{"compound": "tetragonal TiNi2Cu", "space_group": "P4/mmm", "system": "(110) slab, 8.6 Å film", "method": "PBEsol", "DOS within ~0.2 eV of EF [states/eV per atom]": 0.522}
{"compound": "tetragonal Lu2Au2In", "space_group": "P4/mbm", "system": "(100) slab, 7.7 Å film", "method": "r2SCAN", "remark": "doubtful", "DOS within ~0.2 eV of EF [states/eV per atom]": 0.623}
{"compound": "tetragonal Ta5Te2", "space_group": "I4/mmm", "method": "rev-vdW-DF2", "DOS within ~0.2 eV of EF [states/eV per atom]": 0.727}
{"compound": "Ti2MoAl3", "system": "(100) surface slab, about 8 Å thick (on the ordered crystal's own axes), with Ga for the outermost Al", "method": "r2SCAN", "DOS within ~0.2 eV of EF [states/eV per atom]": 0.510}
{"compound": "tetragonal HfTiCu", "space_group": "P4/mmm", "system": "(110) slab, 8.6 Å film", "method": "PBEsol", "DOS within ~0.2 eV of EF [states/eV per atom]": 1.312}
{"compound": "monoclinic Ta10W", "space_group": "C2/m", "system": "(100) slab, 11.7 Å film", "method": "r2SCAN", "DOS within ~0.2 eV of EF [states/eV per atom]": 1.027}
{"compound": "CdSn4Te5", "space_group": "I4", "method": "LDA", "DOS within ~0.2 eV of EF [states/eV per atom]": 0.136}
{"compound": "φ-AgIn2", "space_group": "I4/mcm", "method": "HSE06", "DOS within ~0.2 eV of EF [states/eV per atom]": 0.361}
{"compound": "AuSn", "space_group": "P4/mmm", "system": "(110) surface, 9.7 Å film", "method": "r2SCAN", "remark": "doubtful", "DOS within ~0.2 eV of EF [states/eV per atom]": 0.376}
{"compound": "LaIr2GeP", "space_group": "P4/nmm", "method": "HSE06", "DOS within ~0.2 eV of EF [states/eV per atom]": 0.320}
{"compound": "Ca2GaSi", "space_group": "Amm2", "method": "LDA", "DOS within ~0.2 eV of EF [states/eV per atom]": 0.355, "average Fermi velocity [10⁵ m/s]": 3.954}
{"compound": "ZrTa2WC4", "system": "(11-20) film, about 8 Å thick", "method": "MS-PBEl", "DOS within ~0.2 eV of EF [states/eV per atom]": 0.421}
{"compound": "AlCu", "system": "(010) surface slab, about 8 Å thick (on the ordered crystal's own axes), with Sn for the outermost Al", "method": "optB86b-vdW", "DOS within ~0.2 eV of EF [states/eV per atom]": 0.298}
{"compound": "Ru5Rh", "space_group": "Cm", "system": "(010) surface, 4.0 Å film", "method": "PBEsol", "DOS within ~0.2 eV of EF [states/eV per atom]": 1.624}
{"compound": "monoclinic In2Sn", "space_group": "C2/m", "system": "(001) slab, 19.5 Å film", "method": "BEEF-vdW", "DOS within ~0.2 eV of EF [states/eV per atom]": 0.478}
{"compound": "V4Pd5", "system": "(001) film, about 7 Å thick", "method": "r2SCAN", "DOS within ~0.2 eV of EF [states/eV per atom]": 0.950}
{"compound": "tetragonal MgLaZn2In", "space_group": "I-4m2", "system": "(100) slab, 8.8 Å film", "method": "HSE06", "remark": "doubtful", "DOS within ~0.2 eV of EF [states/eV per atom]": 0.458}
{"compound": "Ca3Mg2In2", "system": "(001) surface slab, about 10 Å thick (on the ordered crystal's own axes), with Ba for the outermost Ca", "method": "HSE06", "DOS within ~0.2 eV of EF [states/eV per atom]": 0.539}
{"compound": "tetragonal CoPt8", "space_group": "I4/mmm", "method": "PBEsol", "DOS within ~0.2 eV of EF [states/eV per atom]": 1.370, "spin polarization near EF [%]": -33.58, "isotropic shear modulus μ (Hill approximation) [GPa]": 94.26, "Young's modulus E in the Hill approximation [GPa]": 254.2, "C11 [GPa]": 415.3, "C12 [GPa]": 186.8}
{"compound": "BaAg2GaGe", "space_group": "P4/nmm", "system": "(100) surface, 4.5 Å film", "method": "LDA", "remark": "doubtful", "DOS within ~0.2 eV of EF [states/eV per atom]": 0.448}
{"compound": "orthorhombic Ti3Ge", "space_group": "Cmcm", "method": "HSE12s", "DOS within ~0.2 eV of EF [states/eV per atom]": 0.479}
{"compound": "monoclinic PtSeTe", "space_group": "P2_1/m", "system": "(010) slab, 3.9 Å film", "method": "r2SCAN", "DOS within ~0.2 eV of EF [states/eV per atom]": 0.639}
{"compound": "Pt2NiAg", "system": "(11-20) film, about 8 Å thick, with Cu for the outermost Ag", "method": "PBEsol", "DOS within ~0.2 eV of EF [states/eV per atom]": 1.389, "spin polarization near EF [%]": -50.45, "highest spin magnetic moment among all atomic sites [μ_B]": 0.908}
{"compound": "tetragonal Ca2Sc2Sb2P", "space_group": "I4/mmm", "system": "(100) slab, 12.1 Å film", "method": "HSE06", "DOS within ~0.2 eV of EF [states/eV per atom]": 0.368}
{"compound": "tetragonal YRh2B2C", "space_group": "I4/mmm", "system": "(100) slab, 3.7 Å film", "method": "SCAN+rVV10", "DOS within ~0.2 eV of EF [states/eV per atom]": 0.358}
{"compound": "tetragonal RhAl8", "space_group": "I4/mmm", "system": "(100) slab, 4.2 Å film", "method": "r²SCAN+SOC", "remark": "doubtful", "DOS within ~0.2 eV of EF [states/eV per atom]": 0.493}
{"compound": "LaAgZn2", "space_group": "Fm-3m", "system": "(110) surface, 4.8 Å film", "method": "TM", "DOS within ~0.2 eV of EF [states/eV per atom]": 0.672}
{"compound": "hexagonal close-packed Sn", "system": "(11-20) slab, 10.1 Å film", "method": "HSE06", "remark": "doubtful", "DOS within ~0.2 eV of EF [states/eV per atom]": 0.498}
{"compound": "orthorhombic TaNbWSi6", "space_group": "Fmm2", "method": "HSE03", "DOS within ~0.2 eV of EF [states/eV per atom]": 0.225}
{"compound": "orthorhombic Pd5Sn", "space_group": "Cmme", "system": "(110) slab, 9.1 Å film", "method": "HSE06", "DOS within ~0.2 eV of EF [states/eV per atom]": 0.384}
{"compound": "ReB2-type RuB2", "space_group": "P6_3/mmc", "method": "PBEsol", "DOS within ~0.2 eV of EF [states/eV per atom]": 0.369}
{"compound": "tetragonal MgTaGe", "space_group": "P4/nmm", "system": "(001) slab, 14.0 Å film", "method": "vdW-DF3-opt2", "DOS within ~0.2 eV of EF [states/eV per atom]": 0.599}